Computed values

Crystal, Space group, System, Functional, Remark, Formation energy E_f [eV]
Sr2MgZn4Si3, P-4m2, "neutral N interstitial, 30-atom cell, from the pure elements", LDA, doubtful: it includes the strain energy of another functional's geometry, -1.06
Sc6Sn2O, "Fm-3m, cubic", "neutral scandium-site vacancy, 36-site supercell, all Δμ = 0 relative to the elemental phases", SevenNet-l3i5 (machine-learned potential), -, 1.04
Zr2Ti2CrN5, R3m, "neutral Zr-on-Cr antisite, 40-atom cell, from the pure elements", r²SCAN, -, -1.95
BaMgSiS4, "P2_1/m, monoclinic", "neutral magnesium-site vacancy, 28-site supercell, all Δμ = 0 relative to the elemental phases", SevenNet-0 (machine-learned potential), -, 3.36
Ba4PdZn3, "Pmm2, orthorhombic", "neutral zinc-site vacancy (site 1 of 3), 32-site supercell, all Δμ = 0 relative to the elemental phases", WC, doubtful: it includes the strain energy of another functional's geometry, 1.08
YPt2Cu, P4/mmm, "neutral H interstitial, 32-atom cell, from the pure elements", optB88-vdW, doubtful: it includes the strain energy of another functional's geometry, 0.71
SrRu2IrGa4, R-3m, "neutral Sr interstitial, 32-atom cell, from the pure elements", HSE06, doubtful: it includes the strain energy of another functional's geometry, 3.68
ordered Ta0.4375Nb0.5625, "Pm-3m, cubic", "neutral tantalum-site vacancy (site 1 of 3), Nb-rich limit, 32-atom supercell", HSE06, doubtful: it includes the strain energy of another functional's geometry, 2.36
SrCrF5, C2/c, "neutral F vacancy (site 1 of 3), 28-atom cell, from the pure elements", r2SCAN+rVV10, -, 5.62
SrCuF4, "I4/mcm, tetragonal", "neutral strontium-site vacancy, 24-site supercell, all Δμ = 0 relative to the elemental phases", r2SCAN+rVV10, -, 12.19
Au4GeP10, R3m, "neutral Au vacancy (4-fold site), 30-atom cell, from the pure elements", TM, doubtful: it includes the strain energy of another functional's geometry, 0.63
PdZn3, "C2/m, monoclinic", "neutral nitrogen in an interstitial position, Pd-rich limit, 32-atom supercell", r2SCAN+rVV10, doubtful, 1.69
Pd3As, "P1, triclinic", "neutral arsenic-on-palladium antisite (14-fold site), Pd-rich limit, 32-atom supercell", PET-OMat-S (machine-learned potential), -, 2.56
V2MoRu3, "P4/mmm, tetragonal", "neutral ruthenium-site vacancy (14-fold site), 24-site supercell, all Δμ = 0 relative to the elemental phases", GGA-PBEsol, -, 1.64
InGa3N2As2, "Pm, monoclinic", "neutral arsenic-site vacancy (next to 4 Ga), 32-site supercell, all Δμ = 0 relative to the elemental phases", r2SCAN+SOC, doubtful: it includes the strain energy of another functional's geometry, 1.25
Pt5S2Se3Te5, "P3m1, trigonal", "neutral tellurium-site vacancy (site 1 of 5), 60-site supercell, all Δμ = 0 relative to the elemental phases", HSE06+D3(BJ), doubtful: it includes the strain energy of another functional's geometry, 2.78